Calculated properties

Task: estimate the RPBE ΔSCF on r²SCAN+rVV10 geometries result for a C atom (in C4F4; bonded to F and 2 C; C-F 1.34 Å, C-C 1.35 to 1.48 Å) of reacted hexafluorobutadiene (split into 2 × F (on Al) and C4F4 (on Al)) on adsorbate-free Al(111) (coverage 0.91 per nm²) (remark: not checked against measurements; other products may be lower).
Answer: core-level C 1s binding-energy shift (relative to C bonded to 2 C and F in gaseous C4F6, after adding the adsorbate-free surface's work function) -4.62 eV

Q: What does PBEsol ΔSCF on r²SCAN+rVV10 geometries give for a C atom (bonded to 2 H, N and C; C-N 1.51 Å, C-C 1.52 Å) of intact adsorbed Hf(NEtMe)4 on bare AlN(10-10) (coverage 0.59 per nm²) (remark: its lab check passed, but had no case like this; partly dissociated, with a bond stretched by over 18%; at best metastable, as a reacted form is lower)?
A: The core-level C 1s binding energy (from the vacuum level of the adsorbate-free surface, calibrated to one measured line) is 290.27 eV.

Q: What does DD-RSH-CAM give for the point defect $\mathrm{Au_{Ba}}$ in rhombohedral barium titanium oxide?
A: The distance from the Au atom to its nearest neighbour, O (charge +3) is 1.88 Å, the displacement of the Au atom from the lattice site (charge +3) is 1.03 Å, the distance from the Au atom to its nearest neighbour, O (charge +2) is 2.04 Å, the displacement of the Au atom from the lattice site (charge +2) is 0.97 Å, the distance from the Au atom to its nearest neighbour, O (charge +1) is 1.98 Å and the displacement of the Au atom from the lattice site (charge +1) is 1.49 Å.

Task: estimate the HSE06 (partly with r²SCAN force constants) + T-matrix and Boltzmann transport result for the point defect $\mathrm{Mg_{Hf}}$ in m-hafnium dioxide (charge +1, 1 unpaired electron, no free-carrier scattering, 1e20 defects/cm³, averaged over directions) (remark: the same calculation in r2SCAN missed its lab check on dopants that give free carriers; the defect's scattering is probably a little low; leaves out scattering by the defect's spin or reorientation; the host's anharmonic force constants fit less well than usual).
Answer: reduction of the lattice thermal conductivity at 300 K 30 % and added thermal resistivity at 300 K 33 m K/kW

Task: estimate the harmonic transition-state theory on rev-vdW-DF2 result for the reaction SiH2Cl2* → SiH2Cl* + Cl* on Si-terminated TaSi2(10-12) precovered with 7.9 CH3O per nm² (1.53 nm² cell) (remark: this method missed its lab check on clean surfaces' barriers; the surface itself rearranges; the layer rearranges into a lower form than its reference; an adsorbed state may be short-lived; it may split as it lands; the layer has a lower arrangement that the search missed; the saddle has no imaginary mode on a rigid slab; counts from the reactant's rearranged layer; the top may be too high, as its layer is in a higher form than the reactant's; the search may have missed a lower arrangement of the layer; may include a further rebuilding of the surface; a lower path, on which other bonds change too, may exist; the barrier may be too low, as DFT didn't follow the whole path).
Answer: log10 of the forward rate constant in s⁻¹ (200 °C) 0.6, log10 of the forward rate constant in s⁻¹ (300 °C) 2.3 and log10 of the forward rate constant in s⁻¹ (400 °C) 3.5

Q: What does DD-RSH-CAM give for Cl on Sb's site in GaAlSb2 (space group P-4m2) (an ordered alloy) (remark: a charge may not be stable)?
A: The lowest stable charge is -1 e.

Q: What does PBE0-D3(BJ)//ωB97X-D3(BJ) give for the gas-phase ion-pair formation e⁻ + NbPhCl4 → NbCl4⁻ + Ph⁺ + e⁻ (remark: not checked against measurements)?
A: The thermochemical threshold energy at 0 K is 7.77 eV.

Task: estimate the r²SCAN+rVV10 result for Mg-doped, O-deficient Pca2_1 Hf$_{0.5}$Zr$_{0.5}$O$_2$ with Mg on 3.12% of cation sites and O vacancies on 1.56% (charge-compensating) plus 1.56% (uncompensated) of the O sites (stress-free, one quasi-random Zr16Hf15MgO62 cell).
Answer: density 8.009 g/cm³ and effective polar phonon frequency 301 cm-1

Q: What does LAK on r²SCAN geometries give for an O atom (bonded to 2 In and 1 Zn; 3.10 Å from the defect) at an O vacancy (charge 0; the missing O was bonded to 1 In and 2 Zn; nearest metals Zn at 1.2 Å, In at 1.8 Å, Zn at 2.5 Å, Zn at 3.3 Å and Zn at 3.3 Å) in amorphous 2:1:3 indium-gallium-zinc oxide (remark: such values missed their lab check; a learned potential made the glass)?
A: The quadrupole coupling C_Q of ¹⁷O is 4.81 MHz.

Q: What does HSE06 on r²SCAN+rVV10 geometries give for an unsupported 8-cation-layer (011) slab cleaved from ferroelectric o-ZrO$_2$ (Pca21) (polar axis c, at -3% biaxial strain, bare) (remark: not checked against measurements; it may have no barrier to the lower form; only metastable; the k-mesh can miss a band edge)?
A: The ionisation energy (polarization's positive face) is 5.55 eV, the ionisation energy (polarization's negative face) is 7.05 eV, the electron affinity (polarization's positive face) is 2.83 eV, the electron affinity (polarization's negative face) is 4.33 eV and the theoretical band gap (counting any surface states) is 2.7 eV.

Q: What does LDA give for Mg-doped polar orthorhombic Hf$_{0.75}$Zr$_{0.25}$O$_2$ (Pca2₁) with Mg on 6.25% of cation sites and charge-compensating vacancies on 3.12% of O sites (stress-free, one quasi-random Hf23Zr7Mg2O62 cell, uniform polarization reversal with oxygen crossing the cation planes, through Pbcm) (remark: not checked against measurements)?
A: The switching barrier is 156.8 meV per formula unit, the energy of the reversed state relative to the start, with the dopants left in place is 14.2 meV per formula unit and the spontaneous polarization (half the charge switched along c) is 69.1 μC/cm².

Task: estimate the PBEsol result for the band of the umbrella of CH3 bonded to N (6 modes per cell) at the reacting site before the step O-Mo(NMe2)3* → O-MoH(NMe2)2* + MeN=CH2 (earlier: Mo(NMe2)4 binds at O-H and loses NMe2 as HNMe2) on (101) surface of α-cristobalite SiO$_2$ with 4.9 Q³ silanols/nm² (1.6 nm² cell) (remark: not checked against measurements).
Answer: infrared intensity (per cell, field normal to the surface) 2.0 km/mol

Q: What does HISS give for F on O's site in amorphous In-Ga-Zn oxide (In:Ga:Zn = 1:2:1) (at an O site originally bonded to Ga at 1.82 Å, Ga at 1.90 Å, In at 2.20 Å) (remark: a learned potential made the glass; not checked against measurements; one site in one model)?
A: The Fermi level, counted upwards from the conduction band minimum, at which the ion takes two electrons and parts into a neutral O vacancy and a distant ion (charge +1) is 0.11 eV.

Task: estimate the rev-vdW-DF2 result for the SiHSiH/Ir(100) adsorption system (remark: some starts fell apart, so it may be short-lived).
Answer: shortest bond from adsorbate Si to surface Ir 2.39 Å, Si-H bond length within the adsorbate 1.50 Å and Si-Si bond length within the adsorbate 2.33 Å

Task: estimate the PBEsol ΔSCF on r²SCAN geometries result for a $\mathrm{N_{O}}$-$\mathrm{Sr_{La}}$ pair in rhombohedral lanthanum aluminum oxide (charge +2, atom: N with 2 O at 1.46 to 1.52 Å, 1 Al at 1.83 Å, 1 La at 2.40 Å and 1 Sr at 2.64 Å, part of the defect) (remark: such values missed their lab check).
Answer: core-level N 1s binding-energy shift (relative to N on O's site at charge -1) 6.22 eV

Task: estimate the PBEsol on HSE06 geometries result for a substitutional Bi impurity at the Al site in α-Al2O3 (charge +1, spin 1/2, about C3 symmetry, nucleus: Al with 6 O at 1.84 to 2.01 Å, 2.93 Å from the atom with the most spin).
Answer: quadrupole coupling eQVzz/h of ²⁷Al 3.78 MHz and net spin on the atom (in its Voronoi cell) -0.001 electrons